Nb3Pd2 (I4/mmm), (101) surface, 5.5 Å film / r²SCAN / average nearest-neighbor distance 2.677 Å / distance between the top and bottom atomic planes of the slab 5.006 Å / minimum nearest-neighbour distance 2.600 Å